HfZr4N5 (I4/mmm), -2.4% biaxial strain in the (001) plane; r²SCAN; lattice strain perpendicular to the (001) planes 1.094 %
TiCoCu (#107), +0.8% biaxial strain in the (001) plane; GGA-PBEsol; lattice strain perpendicular to the (001) planes -0.836 %
PdCu2Al3 (#123), +0.8% biaxial strain in the (001) plane; r²SCAN; lattice strain perpendicular to the (001) planes -0.848 %
Pb2CdSSe2 (#107), -1.6% biaxial strain in the (001) plane; r²SCAN; lattice strain perpendicular to the (001) planes 0.644 %